Computed values

Task: estimate the DFT (PBEsol) result for a Co₂La₃Si₂N₃(100) slab [I4/mmm] (7.5 Å film).
Answer: work function 2.93 eV

Task: estimate the SOGGA result for a Ni₃Fe₂Mn(100) slab [C2/m] (3.7 Å film).
Answer: work function 4.19 eV

Task: estimate the r2SCAN meta-GGA result for an AuFeSr₂O₆(11-20) slab [R-3] (8.4 Å film) (remark: not the ground state).
Answer: work function 5.77 eV

Task: estimate the r2SCAN+rVV10 result for the (100) surface of Al2MnWO8 [Cmmm] (9.3 Å film) (remark: doubtful: the cell isn't fully relaxed).
Answer: work function 7.02 eV

Q: What does HSE06 hybrid DFT give for an AuScBa(100) slab [P4/nmm] (7.2 Å film)?
A: The work function is 2.52 eV.

Task: estimate the HSE06 hybrid DFT result for a (100) film of BaZn2Sb2 (about 13 Å thick (on the ordered crystal's own axes)).
Answer: work function 3.69 eV

Task: estimate the HISS+SOC result for a NiTa(001) slab [P4/nmm] (11.5 Å film).
Answer: work function 4.70 eV

Q: What does r2SCAN+rVV10 give for a MnCrVTi(110) slab [F-43m] (8.2 Å film)?
A: The work function is 4.77 eV.

Task: estimate the HSE06 hybrid DFT result for a Ni₂Ti₂GeSi(010) slab [Pmc2₁] (14.0 Å film).
Answer: work function 3.82 eV

Task: estimate the r2SCAN meta-GGA result for a ZnLa₂Ca(001) slab [Immm] (6.1 Å film).
Answer: work function 2.68 eV

Task: estimate the DFT (PBEsol) result for a Fe₄RuZr₅(110) slab [P4/mmm] (6.7 Å film).
Answer: work function 4.21 eV

Task: estimate the r2SCAN meta-GGA result for a MgCa₂Sr₂(110) slab [I4/mmm] (14.7 Å film).
Answer: work function 2.76 eV

Q: What does HISS give for a Ni₈Pt₂Fe(100) slab [C2/m] (18.5 Å film) (remark: doubtful: the cells may be in different spin or electronic states, so their differences needn't come from the stated change)?
A: The work function is 4.75 eV.

Task: estimate the DFT-LDA result for a Bi₂AsTe(10-10) slab [R-3m] (5.2 Å film).
Answer: work function 4.07 eV

Q: What does DFT (PBEsol) give for a (110) slab of RhWTi₂ (about 9 Å thick, with Hf for the outermost Ti)?
A: The work function is 4.38 eV.

Q: What does r2SCAN+SOC give for the (100) facet of LaPt₂B₂C (lanthanum platinum borocarbide) [I4/mmm] (9.6 Å film)?
A: The work function is 4.15 eV.